DFT results

We ran DFT (r2SCAN) on tetragonal Sr3Ta5O15 [P4/mmm] and found that its formation energy is -3.25 eV/atom.